Y₃Sc₂In₂N₇ (R3m, rhombohedral), neutral In-on-Sc antisite (site 1 of 2), 42-atom supercell, referenced to the pure elements by r2SCAN+D3(BJ) -> E_form 4.40 eV